Calculated properties

La₆MnBi₂ in P-62m
functional: r²SCAN+rVV10
shortest La–Mn distance: 3.11 angstrom
shortest La–Bi distance: 3.40 angstrom

Ag4Zn2Al5 in C2/m
functional: r²SCAN
bulk resistivity times mean free path along the axis where the product is largest: 19.5 ×10⁻¹⁶ Ω m²

C₈H₁₄N₄OS in P-1
functional: r²SCAN
non-SOC r2SCAN band gap: 3.13 eV

U₃Co₄Ge₇ in I4/mmm
functional: r²SCAN
enthalpy of formation: -0.37 eV atom⁻¹

Sr₃Pt₃Ga in C2/m
functional: r²SCAN
Sr-4d N(EF) per eV per Sr atom: 0.26
Pt-5d N(EF) per eV per Pt atom: 0.18
Ga-4s N(EF) per eV per Ga atom: 0.065
Ga-4p N(EF) per eV per Ga atom: 0.51

Sc₅NS₄ in I4/mmm
functional: r²SCAN
ħω_p (intraband, unscreened): 4.74 eV
lowest of the three principal unscreened plasma energies: 2.81 eV
position of the lowest plasmon resonance: 2.51 eV
spectral width of the transmission window above the plasmon: 0.83 eV
plasmonic quality factor −ε1/ε2 at 633 nm: 0.61
solar absorptance αs (opaque): 41 %

KTlCoI4 in P21/m
functional: r²SCAN+U+rVV10
shortest Co–I distance: 2.60 angstrom
shortest K–I distance: 3.46 angstrom
shortest Tl–I distance: 3.51 angstrom

Ca3GaSi3 in Imm2
functional: r²SCAN
optical reflectivity R at 450 nm: 43 %
optical reflectivity R at 550 nm: 36 %
optical reflectivity R at 633 nm: 30 %
optical reflectivity R at 650 nm: 29 %

Y₂NiCu₂ in C2/m
functional: r²SCAN
optical dielectric constant (real part, 633 nm): -7.1
Im(ε) at 633 nm: 18

Na₂MnF₅ in P2₁/c
functional: r²SCAN+U
B0: 44 GPa

La4FeSn8 in Pmm2
functional: r²SCAN
elastic stiffness C11: 112 GPa
elastic stiffness C12: 35.1 GPa
elastic stiffness C13: 39.4 GPa
elastic stiffness C22: 104 GPa
elastic stiffness C23: 39.2 GPa
elastic stiffness C33: 66.8 GPa

Sc₂Te₃ in P-31c
functional: r²SCAN+rVV10 shifted to the HSE06 gap
long-wavelength limit of the optical refractive index n∞: 3.32
clamped-ion dielectric permittivity ε(∞): 11.0
real refractive index (589 nm): 3.85
birefringence in the long-wavelength limit: 0.012
double refraction for 589 nm light: 1.324
direct-transition absorption onset at α = 1 × 10⁴ cm⁻¹: 1.12 eV

GeSb₃Te₆ in P2₁/m
functional: r²SCAN+rVV10
avg. Bader charge (Ge): 0.41 e
avg. Bader charge (Sb): 0.60 e
avg. Bader charge (Te): -0.37 e

Y₂CoAlO₆ in P2₁/c
functional: r²SCAN+U
shortest Al–O distance: 1.89 angstrom
shortest Co–O distance: 1.92 angstrom
shortest Y–O distance: 2.24 angstrom

Ba₃RhAg in P2₁/m
functional: r²SCAN
Rh–Rh nearest-neighbor distance: 2.54 angstrom
shortest Ba–Rh distance: 3.03 angstrom
shortest Ba–Ag distance: 3.47 angstrom

Pd₇CuAs₂ in I4/mmm
functional: r²SCAN
avg. Bader vol. (Pd): 16.6 Å³
avg. Bader vol. (Cu): 11.8 Å³
avg. Bader vol. (As): 14.5 Å³

EuPt₂H₆ in P4/mmm
functional: r²SCAN
ħω_p (intraband, unscreened): 5.53 eV
lowest of the three principal unscreened plasma energies: 5.10 eV
position of the lowest plasmon resonance: 3.06 eV
spectral width of the transmission window above the plasmon: 0.00 eV
plasmonic quality factor −ε1/ε2 at 633 nm: 3.1
solar absorptance αs (opaque): 20 %

Rb₃La₂AcSe₆ in C2/m
functional: r²SCAN+rVV10
electron m* (∥ b): 0.60 m_e
effective electron mass at 9° to the a* axis: 0.61 m_e
effective mass mn* for electrons 9° away from the c axis: 0.68 m_e

CuPtSe₄ in C2/m
functional: r²SCAN+rVV10
bandgap calculated with spin–orbit coupling (SOC): 0.00 eV

LaCuSeS in P2₁/c
functional: r²SCAN
energy separation between the two highest valence bands: 0.05 eV

Tl₂F₃ in C2/m
functional: r²SCAN
V/N: 19.8 Å3/atom

LiGe₂O₂(AsO₄) in C2/c
functional: r²SCAN
hole mass 26° off the ab-plane normal: 1.5 m_e
hole effective mass along [010]: 2.9 m_e
effective mass of holes at an angle of 2° to [10−1]: 10 m_e

Sr₃IrZn₂ in Pnma
functional: r²SCAN
DOS at EF: 0.60 per eV per atom

TaV2Fe3 in P4/mmm
functional: r²SCAN
remark: metallic, and in good metals electrons carry most of the heat
ratio of bulk to shear moduli (K/G): 1.62
longitudinal speed of sound: 5.18 km/s
vt: 3.01 km/s
average acoustic velocity: 3.34 km/s
Debye temperature (ΘD): 421 K
glass limit of κ_lat: 1.1 W m⁻¹ K⁻¹

CsTiSbO4 in P21/m
functional: r²SCAN+rVV10
shortest Ti–O distance: 1.78 angstrom
shortest Sb–O distance: 1.96 angstrom
shortest Cs–O distance: 3.03 angstrom

TmPdSn in P-62m
functional: r²SCAN
imaginary dielectric function ε2 (interband only) at 3 eV: 16
imaginary dielectric function ε2 (interband only) at 5 eV: 7.1

NdPtSn in P-62m
functional: r²SCAN
ratio of absorption cross-section to particle volume for a small sphere suspended in water at wavelengths of 400 to 700 nm: 11 μm²/μm³
ratio of absorption cross-section to particle volume for a small sphere suspended in water at wavelengths of 700 to 1350 nm: 3.2 μm²/μm³

HfZr4Ru5 in P4/mmm
functional: r²SCAN
imaginary dielectric function ε2 (interband only) at 3 eV: 19
imaginary dielectric function ε2 (interband only) at 5 eV: 14

KLuGeS₄ in P2₁
functional: HSE
calculated bandgap energy: 3.52 eV

Sr₃ZnCoO₆ in C2/c
functional: r²SCAN+U
elastic shear modulus: 57.8 GPa
elastic modulus: 150 GPa
Poisson's ratio ν: 0.30
ρ: 5.66 g/cm^3
K: 126 GPa
AU: 0.96

HfP₂S₈ in C2/m
functional: r²SCAN + spin-orbit coupling
valence-band spin splitting Δv: 0.00 meV
linear spin-splitting coefficient for holes: 0.00 eV Å
spin splitting ΔCB: 0.00 meV
coefficient α of the linear-in-k spin splitting in the conduction band: 0.00 eV Å

Sc₃Ag₂In in P4/mmm
functional: r²SCAN
elastic stiffness C11: 112 GPa
elastic stiffness C12: 65.8 GPa
elastic stiffness C13: 72.1 GPa
elastic stiffness C33: 107 GPa
elastic stiffness C44: 55.7 GPa
elastic stiffness C66: 53.3 GPa